DFT results

Within r²SCAN, the (1 0 2) surface of lanthanum zinc oxide La$_2$ZnO$_2$ (#139) is found to have a surface formation energy of 0.54 J m⁻².
Within r²SCAN, the (010) surface of Hf2Zr2Os2PdPtSb4 (Pmm2) is found to have a surface formation energy of 1.74 J m⁻².
Within r²SCAN, a (10-12)-oriented Co$_2$Fe$_4$TeSe$_5$ surface (#187) is found to have a surface formation energy of 0.34 J m⁻².
Within r²SCAN, the (10-10) surface of sodium tantalum telluride NaTaTe$_2$ (#194) is found to have a surface formation energy of 0.34 J m⁻².
a (10-12)-oriented Ti$_2$GaN MAX phase surface was studied in r²SCAN, where its surface formation energy equals 2.15 J m⁻².
The (1 0 0) surface of Sr-Au-Al compound SrAuAl$_4$ (#63) was studied in r²SCAN, where its surface formation energy equals 0.86 J m⁻².
Within r2SCAN+rVV10, the (2 0 1) surface of Th-Cu-Sn compound ThCu$_5$Sn (#62) is found to have a surface formation energy of 1.72 J m⁻².
Within r²SCAN, a (1 0 0)-oriented GeSi$_3$C$_4$ surface (#121) is found to have a surface formation energy of 2.89 J m⁻².